Simulation summary

r²SCAN run on MnCuCo4Sn2 (P4/mmm), superlattice period 2 + 2 (remark: doubtful: it relaxed to a cell whose proportions differ from the given one's by over 8%) finished: calculated band-gap energy = 0.00 eV